Computed values

HISS+SOC gives LiLu2NbO6 (P2_1/c, monoclinic) ((010) biaxial strain, ε = +1.6%) a theoretical bandgap of 6.0 eV.